Calculated properties

Q: What does revPBE give for the (010) face of Nb2WVO8 (space group Cmm2, no. 35) (6.8 Å film) (remark: not the ground state)?
A: The density of states within about 0.2 eV of the Fermi level is 0.426 states/eV per atom, the spin polarisation near the Fermi level is -33.14 % and the largest spin moment on one atom is 1.799 μB.